Computed values

Crystal, Space group, System, Theory, Remark, Formation energy [eV]
KSrNbPO6, F-43m, "neutral Vac_Sr, 40-atom supercell, elemental reference states", DFT-r2SCAN, -, 2.5
Ga6P5As, P3m1, "neutral P vacancy (site 2 of 5), 36-atom cell, from the pure elements", DFT-PBEsol, -, 3.4
ordered Al0.5Ga0.5P, P-4m2, "neutral Ga_P, 32-atom supercell, elemental reference states", DFT-PBE, -, 3.2
MgGa2GeN4, Pmm2, "neutral Mg_Ge, 32-atom supercell, elemental reference states", DFT-PBEsol, -, 1.8
Ti2CSn MAX phase, -, "neutral Vac_Sn, 32-atom supercell, elemental reference states", DFT-PBEsol, doubtful: it includes the strain energy of another functional's geometry, 1.9
Sr3Zn4Sb4, C2/m, "neutral Vac_Zn, 33-atom supercell, elemental reference states", DFT-PBEsol, -, -0.5
Hf2CoCu, P4/mmm, "neutral Vac_Hf, 32-atom supercell, elemental reference states", PET-OMat-S (machine-learned potential), -, 1.8
Hf4TaS6Te4, P-3m1, "neutral Te_i, 45-atom supercell, elemental reference states", r2SCAN+D3(BJ), -, 3.0
gallium phosphide, R-3m, "neutral Vac_P, P-rich environment, 28 atoms per supercell", DFT-PBEsol, -, 2.6
IrSn, P-3m1, "neutral Vac_Ir, Ir-rich environment, 36 atoms per supercell", DFT-PBE, doubtful, 0.5
α-alumina, R-3c, "neutral Vac_Al, Al-rich environment, 40 atoms per supercell", DFT-r2SCAN, -, 12.8
ordered KTa0.5Nb0.5O3, Amm2, "neutral Vac_O (site 4 of 5), 30-atom supercell, elemental reference states", DFT-r2SCAN, -, 6.1
ordered Ba0.5Sr0.5Pd2As2, C2/m, "neutral Vac_As (site 1 of 2), 30-atom supercell, elemental reference states", DFT-PBE, -, 1.3
2H-silicon carbide, P6_3mc, "neutral F_i, Si-rich environment, 48 atoms per supercell", SevenNet-l3i5 (machine-learned potential), -, 1.3
HfZrTiN3, P3m1, "neutral Ti-on-Zr antisite, under +1.5% of biaxial strain in the (0001) plane, 24-atom cell, from the pure elements", DFT (LDA), doubtful: it includes the strain energy of another functional's geometry, 0.4
ordered Cd0.5Zn0.5S0.125Te0.875, P1, "neutral Vac_Zn (site 2 of 4), 32-atom supercell, elemental reference states", PET-OMAD-S (machine-learned potential), -, 1.9
ScInZr2N4, R3m, "neutral In-on-Zr antisite (site 1 of 2), 32-atom cell, from the pure elements", DFT (LDA), doubtful: it includes the strain energy of another functional's geometry, 5.8
WTiO4, P-42_1m, "neutral Ti_W, 24-atom supercell, elemental reference states", LAK, doubtful: it includes the strain energy of another functional's geometry, -4.3
ordered K0.5Li0.5TaO3, Pmm2, "neutral H_i, 30-atom supercell, elemental reference states", MACE-MPA-0 (machine-learned potential), -, 0.1
Ga7Te10, R32, "neutral Vac_Te (site 3 of 5), Te-rich environment, 34 atoms per supercell", DFT-PBE, -, 1.5
ScGaAl2P4, P4/mmm, "neutral Vac_Ga, 32-atom supercell at +3% equibiaxial strain parallel to (001), pure elements as reservoirs", DFT-r2SCAN, -, 2.2
Zr3AlN, Cmcm, "neutral Zr vacancy (15-fold site), 30-atom cell, from the pure elements", DFT-PBE, -, 3.5
Pt3NiGeSi3, Pm, "neutral H_i, 32-atom supercell, elemental reference states", DFT-PBE, -, 1.1
BaC2N2S2, C2/c, "neutral Vac_C, 28-atom supercell, elemental reference states", DFT (LDA), doubtful: it includes the strain energy of another functional's geometry, 1.6